Simulation summary

formula; space group; case; functional; remark; result
a-In–Ga–Zn–O with cation ratio In:Ga:Zn = 1:1:4; -; "Zn atom (bonded to 5 O; to 4 O without the defect; 3.61 Å from the defect) at interstitial H (charge -1; as a hydroxyl; nearest metals Ga at 2.5 Å, Zn at 2.7 Å, In at 2.8 Å, Ga at 3.4 Å and Zn at 3.6 Å)"; DFT-r2SCAN; "such values missed their lab check; a learned potential made the glass; metals trap two of the electrons, and in HSE06 such forms are almost never as stable as charge +1; includes a lasting rearrangement of the glass"; "QCC C_Q for Zn-67 27.4 MHz; quadrupole asymmetry parameter η 0.07"
fluorinated w-ZnO(10-10) (11.9 F/nm²); -; ligand transfer F* + AlCl2(CH3) → Cl* + AlFCl(CH3), which hands Cl to a top Zn atom (originally bonded to 4 F and 1 O), cell area 1.34 nm²; transition-state theory on rev-vdW-DF2//r2SCAN+rVV10; "r2SCAN+rVV10 missed its lab check on barriers; a higher saddle may lie on the way; a lower path may exist; the products lie above the transition state; the surface is metastable, as it has a lower form"; "log10 of the rate coefficient in s⁻¹ for crossing the activation barrier from the adsorbed state, 150 °C 11.5; log10 of the rate coefficient in s⁻¹ for crossing the activation barrier from the adsorbed state, 250 °C 11.7; log10 of the rate coefficient in s⁻¹ for crossing the activation barrier from the adsorbed state, 350 °C 11.7"
reaction CHF2CF2CH2F⁺(g) → CH2FCF2⁺(g) + CHF2(g); -; parent molecule: 1,1,2,2,3-pentafluoropropane; ωB97M-V//ωB97X-D3(BJ); not checked against measurements; reaction energy for dissociation at 0 K 0.97 eV
alpha-Al2O3; R-3c, rhombohedral; substitutional P on the O site, charge 0, spin 1/2, about C2 symmetry, nucleus: Al with 6 O at 1.86 to 1.97 Å, 4.71 Å from the atom with the most spin, mean of 2 alike; DFT-HSE06; -; "e²qQ/h of ²⁷Al 1.97 MHz; η 0.27; atomic spin population (Voronoi partitioning) 0.005 electrons; atomic s spin population ρ_s (PAW sphere) 0.001 electrons; integrated p spin density inside the atomic PAW sphere 0.002 electrons; N_d↑ − N_d↓ in the atom's PAW sphere 0.001 electrons"
two-dimensional SnSe monolayer with the SnS-type lattice; -; armchair-direction strain of -2%, laterally clamped, geometry optimization from a polar state; HSE06 on r2SCAN+rVV10 geometries; not checked against measurements; "valence band maximum relative to the vacuum above (at 0.78 of the way from Γ to X) -4.649 eV; energy of the conduction band bottom at 0.80 of the Γ-to-Y line with the top-side vacuum level set to zero -3.095 eV"
bare Mo(110) surface; -; "C atom (in C4H10Ga; bonded to 2 H, C and Ga) of reacted GaEt3 (split into C4H10Ga (on Mo) and C2H5 (on Mo)), adsorbed at an areal density of 0.89/nm²"; r2SCAN ΔSCF on r2SCAN+rVV10 geometries; "its lab check passed, but had no case like this; other products may be lower"; binding energy of the C 1s photoemission line (zero at the Fermi level, calibrated using one measured line) 283.70 eV
non-crystalline SiO2 with 4.1 surface OH groups per square nanometer; -; "tricarbonyl(trimethylenemethane)ruthenium adsorbed on a full inhibitor layer of butyltrihydroxysilane (bound by Si(nBu)(OH)3 + H* → SiC4H11O2* + H2O; 2.8 per nm²), supercell area of 1.45 nm²"; transition-state theory on HSE06-D3(BJ)//r2SCAN+rVV10; "not checked against measurements; one patch of a glass that a learned potential made; the slab has a lower form; with estimated vibrations"; "Arrhenius desorption activation energy of the intact molecule at 250 °C 0.56 eV; lg(k_des/s⁻¹), molecular desorption, T = 150 °C 10.9; lg(k_des/s⁻¹), molecular desorption, T = 250 °C 12.2; lg(k_des/s⁻¹), molecular desorption, T = 350 °C 13.0"
amorphous In-Ga-Zn oxide (In:Ga:Zn = 3:1:2); -; "O atom (bonded to 2 In and 1 Ga; 3.04 Å from the defect) at an O vacancy holding one H (charge -1; as H on metal; the missing O was bonded to 4 In; nearest metals In at 1.9 Å, In at 2.0 Å, In at 2.3 Å, In at 2.3 Å and Ga at 3.5 Å)"; DFT-r2SCAN; "not checked against measurements; a learned potential made the glass; metals trap two of the electrons, and in HSE06 such forms are almost never as stable as charge +1; without the cell's charged background, about 0.2 eV higher per unit of positive charge; with the core hole its sign may differ"; "O 1s binding energy shift in the initial-state approximation, relative to the O mean in the pristine film -0.03 eV; initial-state O 1s core-level shift (CLS) from the same atom's binding energy in the pristine structure -0.11 eV"